First-principles data

Within DFT (r2SCAN), SrCa$_5$Zn$_4$ in P4/mmm, no. 123 is found to have an elastic constant C$_{11}$ of 52.5 GPa, an elastic constant C$_{12}$ of 14.0 GPa, an elastic constant C$_{13}$ of 17.8 GPa, an elastic constant C$_{33}$ of 47.8 GPa, an elastic constant C$_{44}$ of 16.8 GPa and an elastic constant C$_{66}$ of 23.8 GPa. Within DFT (r2SCAN), Ca$_2$AlSbO$_6$ in P2$_1$/c, no. 14 is found to have an elastic constant C$_{46}$ of 7.6 GPa. Within r²SCAN+rVV10, BaCa$_2$Te$_3$ in P$\bar{3}$m1, no. 164 is found to have an elastic constant C$_{11}$ of 65.9 GPa, an elastic constant C$_{12}$ of 20.2 GPa, an elastic constant C$_{13}$ of 27.0 GPa, an elastic constant C$_{33}$ of 62.9 GPa, an elastic constant C$_{44}$ of 31.2 GPa and an elastic constant C$_{14}$ of 9.8 GPa. GdFe$_4$B in P6/mmm, no. 191 was studied in DFT (r2SCAN), where its elastic constant C$_{11}$ equals 254 GPa, its elastic constant C$_{12}$ equals 85.7 GPa, its elastic constant C$_{13}$ equals 87.6 GPa, its elastic constant C$_{33}$ equals 281 GPa and its elastic constant C$_{44}$ equals 82.3 GPa. Within r²SCAN+rVV10, C₃H₃F₃LiNO₃S in #14 is found to have an elastic constant C$_{46}$ of -1.3 GPa. Within r²SCAN+U, BaNiB2O5 in P1 is found to have an elastic constant C$_{44}$ of 42.9 GPa, an elastic constant C$_{55}$ of 27.7 GPa, an elastic constant C$_{66}$ of 21.6 GPa, an elastic constant C$_{14}$ of 11.9 GPa, an elastic constant C$_{15}$ of -8.0 GPa and an elastic constant C$_{16}$ of -1.6 GPa. Within r²SCAN+U, Cu$_2$MnO$_5$ in P$\bar{1}$, no. 2 is found to have an elastic constant C$_{11}$ of 148 GPa, an elastic constant C$_{12}$ of 74.2 GPa, an elastic constant C$_{13}$ of 70.4 GPa, an elastic constant C$_{22}$ of 154 GPa, an elastic constant C$_{23}$ of 71.6 GPa and an elastic constant C$_{33}$ of 174 GPa. CaAgAs in P$\bar{6}$2m, no. 189 was studied in DFT (r2SCAN), where its elastic constant C$_{11}$ equals 117 GPa, its elastic constant C$_{12}$ equals 38.0 GPa, its elastic constant C$_{13}$ equals 42.1 GPa, its elastic constant C$_{33}$ equals 122 GPa and its elastic constant C$_{44}$ equals 43.0 GPa. Within DFT (r2SCAN), ScAu2In in Fm-3m is found to have an elastic constant C$_{11}$ of 126 GPa, an elastic constant C$_{12}$ of 112 GPa and an elastic constant C$_{44}$ of 54.8 GPa. Eu$_5$Ru$_2$O$_{12}$ in C2/m, no. 12 was studied in DFT (r2SCAN), where its elastic constant C$_{46}$ equals 6.8 GPa. Within DFT (r2SCAN), Sr$_2$P$_2$S$_6$ in P2$_1$/c, no. 14 is found to have an elastic constant C$_{46}$ of -2.3 GPa. Within DFT (r2SCAN), EuCu$_2$Sn$_2$ in C2/m, no. 12 is found to have an elastic constant C$_{46}$ of 8.7 GPa. La3Ir2Pd2Si4 in Immm was studied in DFT (r2SCAN), where its elastic constant C$_{11}$ equals 176 GPa, its elastic constant C$_{12}$ equals 110 GPa, its elastic constant C$_{13}$ equals 80.9 GPa, its elastic constant C$_{22}$ equals 201 GPa, its elastic constant C$_{23}$ equals 100 GPa and its elastic constant C$_{33}$ equals 203 GPa. Within DFT (r2SCAN), InTi4S8 in R-3m is found to have an elastic constant C$_{11}$ of 133 GPa, an elastic constant C$_{12}$ of 24.9 GPa, an elastic constant C$_{13}$ of 6.4 GPa, an elastic constant C$_{33}$ of 26.4 GPa, an elastic constant C$_{44}$ of 19.1 GPa and an elastic constant C$_{14}$ of -4.8 GPa. Gd$_4$Al$_4$O$_{11}$ in Pm, no. 6 was studied in DFT (r2SCAN), where its elastic constant C$_{44}$ equals 137 GPa, its elastic constant C$_{55}$ equals 95.3 GPa, its elastic constant C$_{66}$ equals 133 GPa, its elastic constant C$_{15}$ equals -4.5 GPa, its elastic constant C$_{25}$ equals -3.7 GPa and its elastic constant C$_{35}$ equals -0.1 GPa. Within DFT (r2SCAN), V$_3$FeAs$_4$ in Pm, no. 6 is found to have an elastic constant C$_{46}$ of -6.9 GPa. Within DFT (r2SCAN), Ba$_3$Pd$_3$Zn in C2/m, no. 12 is found to have an elastic constant C$_{11}$ of 43.8 GPa, an elastic constant C$_{12}$ of 29.8 GPa, an elastic constant C$_{13}$ of 25.9 GPa, an elastic constant C$_{22}$ of 61.9 GPa, an elastic constant C$_{23}$ of 24.0 GPa and an elastic constant C$_{33}$ of 52.9 GPa. C$_{16}$H$_{20}$N$_8$O$_8$Zn in P$\bar{1}$, no. 2 was studied in r²SCAN+rVV10, where its elastic constant C$_{11}$ equals 26.1 GPa, its elastic constant C$_{12}$ equals 17.8 GPa, its elastic constant C$_{13}$ equals 16.6 GPa, its elastic constant C$_{22}$ equals 42.5 GPa, its elastic constant C$_{23}$ equals 24.0 GPa and its elastic constant C$_{33}$ equals 24.0 GPa. Within DFT (r2SCAN), Sr$_2$InGa$_2$ in C2/m, no. 12 is found to have an elastic constant C$_{46}$ of 4.2 GPa. BaAg$_2$Se$_2$ in I4/mmm, no. 139 was studied in r²SCAN+rVV10, where its elastic constant C$_{11}$ equals 96.5 GPa, its elastic constant C$_{12}$ equals 33.2 GPa, its elastic constant C$_{13}$ equals 39.6 GPa, its elastic constant C$_{33}$ equals 91.9 GPa, its elastic constant C$_{44}$ equals 18.7 GPa and its elastic constant C$_{66}$ equals 22.4 GPa. ScRu$_6$Ga$_5$ in Immm, no. 71 was studied in DFT (r2SCAN), where its elastic constant C$_{11}$ equals 341 GPa, its elastic constant C$_{12}$ equals 147 GPa, its elastic constant C$_{13}$ equals 120 GPa, its elastic constant C$_{22}$ equals 319 GPa, its elastic constant C$_{23}$ equals 157 GPa and its elastic constant C$_{33}$ equals 348 GPa. LaCrSe$_3$ in Pnma, no. 62 was studied in DFT (r2SCAN), where its elastic constant C$_{44}$ equals 46.7 GPa, its elastic constant C$_{55}$ equals 39.3 GPa and its elastic constant C$_{66}$ equals 56.9 GPa. TiCoNiGa in F$\bar{4}$3m, no. 216 was studied in DFT (r2SCAN), where its elastic constant C$_{11}$ equals 259 GPa, its elastic constant C$_{12}$ equals 140 GPa and its elastic constant C$_{44}$ equals 136 GPa. Within DFT (r2SCAN), Y2In9Sn in P4/mmm (remark: elastically unstable) is found to have an elastic constant C$_{11}$ of 74.3 GPa, an elastic constant C$_{12}$ of 43.2 GPa, an elastic constant C$_{13}$ of 44.2 GPa, an elastic constant C$_{33}$ of 75.2 GPa, an elastic constant C$_{44}$ of -1.4 GPa and an elastic constant C$_{66}$ of 24.4 GPa.